Computed values

Cu2MgSnSe4 (I-4), electrons by r²SCAN+SOC (remark: The undoped crystal's own electrons and holes change the coefficient by 10 μV/K or more up to 10¹⁸ per cm³ at 600 K and up to 10¹⁹ at 900 K, and the second set's often at heavier doping and lower temperature too. Those values hang on the gap, and on giving electrons and holes the same relaxation time. r2SCAN usually makes a gap too narrow. HSE06 gives these bands a gap of 0.93 eV) -> Seebeck coefficient at 600 K (doping 1e+18 per cm³) -183 μV/K, Seebeck coefficient at 600 K (doping 1e+19 per cm³) -153 μV/K, Seebeck coefficient at 600 K (doping 1e+20 per cm³) -112 μV/K
mazorite (Ba3(PO4)2), at 600 K by DFT-r2SCAN -> lattice thermal conductivity (a) 0.99 W/(m K), lattice thermal conductivity (b) 0.99 W/(m K), lattice thermal conductivity (c) 1.1 W/(m K)
La3CuSiSe7 (P6_3), at 600 K by r²SCAN+rVV10 -> frequency below which heat is carried in 100 nm grains (50%) 36 cm-1, frequency below which heat is carried in 100 nm grains (90%) 89 cm-1
Ti2FeNiSb2 (R3m) by DFT-r2SCAN (remark: without LO-TO splitting) -> top optical phonon 295 cm-1
scheelite ErVO4, at 300 K by DFT-r2SCAN -> lattice thermal conductivity within one 100 nm grain (a) 4.7 W/(m K), lattice thermal conductivity within one 100 nm grain (b) 4.7 W/(m K), lattice thermal conductivity within one 100 nm grain (c) 4.0 W/(m K)
K2TcF6 (P-3m1) by r²SCAN and HSE06 -> strongest infrared line 559 cm-1, strongest infrared line's intensity 1022 km/mol, total infrared intensity 1956 km/mol, highest polar longitudinal frequency 638 cm-1
ScInO3 (P63/mmc), electrons by r²SCAN+SOC -> Seebeck coefficient at 300 K (doping 1e+18 per cm³) -347 μV/K, Seebeck coefficient at 300 K (doping 1e+19 per cm³) -162 μV/K, Seebeck coefficient at 300 K (doping 1e+20 per cm³) -48 μV/K
MgCdS2 (P3m1), electrons as charge carriers by HSE06+SOC -> Seebeck coefficient at 600 K (doping 1e+18 per cm³) -392 μV/K, Seebeck coefficient at 600 K (doping 1e+19 per cm³) -203 μV/K, Seebeck coefficient at 600 K (doping 1e+20 per cm³) -66 μV/K
YPdGa2 (Cmcm) by DFT-r2SCAN -> mean on site force constant (Y) 107 N/m, mean on site force constant (Pd) 103 N/m, mean on site force constant (Ga) 103 N/m
MgSnSe2 (R-3m) by DFT-r2SCAN -> mean phonon frequency (Mg) 178 cm-1, mean phonon frequency (Sn) 75 cm-1, mean phonon frequency (Se) 108 cm-1
Ag3AsO4 (P-43n), electrons by r²SCAN+SOC (remark: The undoped crystal's own electrons and holes change the coefficient by 10 μV/K or more up to 10¹⁹ per cm³ at 300 K, up to 10¹⁹ at 600 K and up to 10²⁰ at 900 K, and the second set's often at heavier doping and lower temperature too. Those values hang on the gap, and on giving electrons and holes the same relaxation time. r2SCAN usually makes a gap too narrow. HSE06 gives these bands a gap of 1.23 eV) -> highest power factor over relaxation time (with a coefficient of at least 100 microvolt per K, 300 K) 1.9 ×10¹⁰ W/(m K² s), highest power factor over relaxation time (with a coefficient of at least 100 microvolt per K, 600 K) 4.7 ×10¹⁰ W/(m K² s)
alpha-ZrNI (Pmmn) by r²SCAN+SOC -> undoped Seebeck coefficient (900 K) -105 μV/K